Calculated properties

NiRh2Sb3 (P-6m2, hexagonal) was studied in r2SCAN+rVV10, where its density equals 8.61 g/cm³, its energy above competing phases equals 224 meV/atom, its cohesive energy equals 4.38 eV/atom and its states at Fermi level equals 0.42 per eV per atom.
Within r2SCAN+rVV10, Bi2SiS5 (P-1, triclinic) is found to have a density of 4.64 g/cm³ and a cohesive energy of 3.66 eV/atom.